First-principles data

Tl1 Y3 Zn2 (space group P-3m1) by PBEsol → longitudinal sound velocity v_l (polycrystalline) 4.004 km s⁻¹, transverse wave speed c_T in a polycrystalline solid 2.221 km s⁻¹, Debye temperature Θ_D from the average sound velocity 257.5 K
CaF2 (space group Fm-3m) by PET-OMAD-S (machine-learned potential) → longitudinal sound velocity v_l (polycrystalline) 6.570 km s⁻¹, transverse wave speed c_T in a polycrystalline solid 3.651 km s⁻¹, Debye temperature Θ_D from the average sound velocity 511.4 K; vs experiment: longitudinal speed of sound = 6.679 km/s (295.5 K, Hill average of single-crystal constants), transverse speed of sound = 3.62 km/s (fluorite), Debye temperature = 474 K (from Debye-type fit to thermal expansion)